Calculated properties

Within r2SCAN, the CdLiPSe4(100) surface [I-4] (15.4 Å film) is found to have an ionization potential of 6.09 eV. Fe3Co3Ni [I4mm] was studied in PET-OMat-S (machine-learned potential) (remark: without LO-TO splitting), where its top optical phonon equals 290 cm⁻¹. Nb2O11PbV2 [R-3m] was studied in r2SCAN, where its mean electron mass equals 0.87 electron masses. Within PBEsol, the Ge2NdRh2(100) surface [I4/mmm] (6.2 Å film) is found to have a surface energy of 1.68 J/m². AsCaClZn [R-3m] was studied in rVV10, where its volume equals 23.7 Å³ per atom. Within AM05, BrMgSbTe2 [C2/m] is found to have an energy of formation of -0.65 eV per atom. Ca4N2BrI [R-3m] was studied in r2SCAN, where its hole mass (harmonic mean over directions) equals 0.823 m_e. Within HSE06, a (001)-oriented slab of Al2NiPd6 (about 12 Å thick ({110} on the underlying tetragonal axes), with Mg for the outermost Al) is found to have a density of states within about 0.2 eV of the Fermi level of 0.270 states/eV per atom, a spin polarisation near the Fermi level of -12.50 % and a largest spin moment on one atom of 1.487 μB. the Ag3Al4(0001) surface [R-3m] (15.2 Å film) was studied in r2SCAN, where its surface energy equals 1.00 J/m². Cd2Th [P6/mmm] was studied in r2SCAN, where its energy of formation equals -0.21 eV per atom. Within PBEsol, the (100) surface of HfTi2N2 [Immm] (4.6 Å film) is found to have a surface energy of 3.06 J/m². the MgO4Zn3(100) surface [Cmcm] (7.8 Å film) was studied in r2SCAN, where its work function equals 5.96 eV.